1. O interstitial near the amorphous La2O3/amorphous SiO2 interface, 3.2 Å into the amorphous La2O3 from interface 1, bonded to 4 La + 1 O at charge +2, bonded to 4 La at charge -2: HSE06 (remark: one site in one model; a metastable level; includes a wider rearrangement of the stack; the defect moves or rebonds away from this site; not converged with the cell's size; its depth differs with its charge; this method missed its lab check) thermodynamic transition level ε(-1/-2) relative to the valence band maximum of amorphous SiO2 3.02 eV, E_CBM(a-SiO2) − ε(-1/-2) 4.46 eV
2. monoclinic hafnia (P2_1/c), vanadium on the hafnium site, charge -2, spin 3/2, about C1 symmetry, nucleus: Hf with 7 O at 2.01 to 2.27 Å, 3.11 Å from the atom with the most spin: PBEsol on HSE06 geometries (remark: hardly checked against measurements for such a metal; the isotropic part lacks core polarization) ¹⁷⁷Hf isotropic hyperfine parameter a_iso 5.13 MHz, ¹⁷⁷Hf anisotropic hyperfine parameter b (A∥ = a + 2b) 0.15 MHz
3. non-crystalline Ga-Zn oxide of metal composition Ga:Zn = 1:1, O atom (bonded to 2 Ga and 1 Zn at 1.85 to 2.00 Å), defect-free, quenched sample 5: r2SCAN (remark: such values missed their lab check; a learned potential made the glass; the sign means little, as η is near 1) ¹⁷O QCC (C_Q) -3.97 MHz, EFG asymmetry parameter η 0.98
4. a free-standing (111) film of 5 cation layers cut from non-polar orthorhombic (Pbcn) ZrO2, indexed on a 5.0 × 5.6 × 5.2 Å cell, with 2 × (O replaced by 2 F) on each face per 48 Å² cell: r²SCAN+rVV10 (remark: not checked against measurements; the Pbcn crystal isn't quite a minimum; the bare film is only metastable) ΔE_rxn per O exchanged for 2 F (clean-slab reference, HF consumed, H2O formed, negative if favored) -2.547 eV, IP − IP_bare (each from the bulk valence band edge and averaged over both faces) 1.45 eV
5. BN (F-43m), Mn on B's site, charge +2, spin 1, about Td symmetry, nucleus: B with 4 N at 1.56 to 1.58 Å, 4.44 Å from the atom with the most spin, mean of 12 alike: DD-PBE0 on HSE06 geometries isotropic ¹¹B hyperfine coupling constant 0.06 MHz, ¹¹B anisotropic hyperfine constant b (A∥ = a + 2b) 0.29 MHz, CQ(¹¹B) 0.32 MHz, N↑ − N↓ in the atom's Voronoi cell 0.000 electrons
6. amorphous oxide with a metal composition of In:Ga:Zn = 2:3:1, O atom (bonded to 2 In, 1 Ga and 1 Zn at 1.97 to 2.21 Å), defect-free, quenched sample 3: r2SCAN (remark: such values missed their lab check; a learned potential made the glass; the sign means little, as η is near 1) ¹⁷O QCC (C_Q) -1.83 MHz, EFG asymmetry parameter η 0.92
7. Ga vacancy near the interface of coherently strained Al0.5Ga0.5N on GaN(0001), 1.0 Å into the GaN from interface 1, the Ga face, (0001), of GaN against Al0.5Ga0.5N, at a site bonded to 4 N: HSE06 (remark: one site in one model) net spin magnetic moment in charge state 0 3 μB, shortest N–N internuclear distance across the vacancy with defect charge q = 0 3.47 angstrom, maximum on-site spin moment from Hirshfeld partitioning, on N, charge state 0 0.71 μB
8. IGZO (P2/m), fluorine on the oxygen site next to fluorine in an interstitial position, with its cations ordered, on the O site with 2 Ga + 2 Zn neighbours at a mean 1.99 Å, net spin 1 μB at charge +1 and 0 μB at charge 0: r2SCAN (remark: one charge would lose its carrier to a band; such values missed their lab check) 1D effective phonon energy ħΩ, charge +1, +1/0 CCD 12 meV, relaxation energy in charge state 0, from the equilibrium geometry of charge state +1 0.38 eV, Huang-Rhys parameter for charge state 0, from the relaxed geometry of charge state +1 10, 1D effective phonon energy ħΩ, charge 0, +1/0 CCD 19 meV, emission FWHM at 0 K for electron capture in charge state +1 0.35 eV
9. amorphous oxide with a metal composition of In:Ga:Zn = 2:1:3, O atom (of a hydroxyl; neighbours In at 2.15 Å (which has 6 O), In at 2.17 Å (5 O), In at 2.40 Å (6 O); H at 0.994 Å; 0.99 Å from the defect) at interstitial H (charge +1; as a hydroxyl; nearest metals In at 2.6 Å, Ga at 2.6 Å, In at 2.7 Å, In at 3.1 Å and In at 3.2 Å), 1 eV broadening, energy scale calibrated to ZnO's measured peak: LAK with a full core hole on r²SCAN geometries (remark: such values missed their lab check; a learned potential made the glass; includes a lasting rearrangement of the glass) oxygen K-edge photoabsorption onset (defined by σ reaching 0.25 Mb) 533.41 eV, O K-edge absorption centroid position in the 528–548 eV window 539.60 eV, oxygen K-edge absorption peak energy (1st of 3 peaks) 534.7 eV, energy of the 2nd of 3 maxima in the oxygen K-edge X-ray absorption spectrum 536.4 eV, O K-edge absorption peak energy (3rd of 3 peaks) 539.2 eV
10. wurtzite ZnO (P63mc), interstitial Ni, charge +2, 2 unpaired electrons, no free-carrier scattering, 1e20 defects/cm³, 300 K, relaxation-time approximation: r²SCAN + T-matrix and Boltzmann transport (remark: this method missed its lab check on dopants that give free carriers; the defect's scattering is probably a little low; leaves out scattering by the defect's spin or reorientation) phonon frequency at 50% cumulative lattice thermal conductivity 1.7 THz, MFP below which phonons contribute 50% of the lattice thermal conductivity 140 nm
11. vacancy-compensated Pr-doped Hf0.5Zr0.5O2 (monoclinic, P21/c) with 6.25% Pr on cation sites and 1.56% vacancies on O sites, stress-free, one quasi-random Hf15Zr15Pr2O63 cell: HSE06 (remark: not checked against measurements) shortest cell edge in the pseudocubic setting 5.176 angstrom, pseudocubic lattice parameter bpc, with apc ≤ bpc ≤ cpc 5.215 angstrom, long-axis lattice parameter of the pseudocubic cell 5.345 angstrom
12. gallium(III) nitride, arsenic on the nitrogen site next to boron on the gallium site, charge +1, spin 1/2, about Cs symmetry, nucleus: N with 1 B at 1.57 Å and 3 Ga at 2.01 to 2.06 Å, 2.87 Å from the atom with the most spin, mean of 3 alike: r²SCAN on HSE06 geometries (remark: in a test radical the isotropic part was over 25% off the all-electron value) isotropic part of the nitrogen-14 hyperfine tensor 13.7 MHz, ¹⁴N anisotropic hyperfine constant b (A∥ = a + 2b) 4.58 MHz
13. Ge-O bond-breaking reaction in aqueous etching of Ge silicate by the F⁻ ion (cluster model GeF3-OSi(OH)3), 3 further explicit waters, etchant at 1 mol/L, associative path: LC-ωPBE-D3(BJ)/SMD//B3LYP-D4 (remark: this method missed its lab check) free energy of activation ΔG_act (25 °C, max. rise from reactants or any prior minimum) 38.3 kJ mol⁻¹, log10 of the reaction rate per bond in 1/s from the Eyring equation at 25 °C with 1 M etchant 6.1
14. the reaction Cu(hfac)(vtms)* → Cu(CF3C(O)CC(CF3)O)(vtms)* + H* on Al-terminated θ-CuAl2(001) precovered with 1.6 CH3CH(CH2)CH3 per nm², 1.83 nm² cell, hfac: hexafluoroacetylacetonate, vtms: vinyltrimethylsilane, SiC5H12: optB88-vdW//rev-vdW-DF2 (remark: the same calculation in rev-vdW-DF2 missed its lab check on clean surfaces' barriers; the layer has a lower arrangement that the search missed; the clean surface was searched harder than the layer; the clean surface's value is doubtful; it binds differently on the clean surface) change in transition-state energy from the clean surface, with both energies relative to the gas 0.37 eV
15. aluminum nitride, germanium on the aluminum site next to lithium on the aluminum site, charge +1, spin 1, about C1 symmetry, nucleus: Al with 4 N at 1.86 to 1.90 Å, 4.61 Å from the atom with the most spin: HSE06 (remark: the ground state is unsure; the isotropic part lacks core polarization) ²⁷Al isotropic hyperfine coupling constant -14.0 MHz, axial part b of the aluminum-27 hyperfine interaction (A∥ = A_iso + 2b) 0.61 MHz
16. interstitial Fe near the interface of SiO2 on Si(001) (model 2), 1.5 Å into the Si from interface 1, bonded to 4 O at charge +2, bonded to 6 Si at charge -2: r2SCAN (remark: one site in one model; shallow levels aren't counted; includes a wider rearrangement of the stack; the defect moves or rebonds away from this site; a charge may be bound only by the small cell) charge state of lowest formation energy with EF at the silicon valence band edge 1 e, charge state of lowest formation energy at the Si conduction band minimum 0.00 e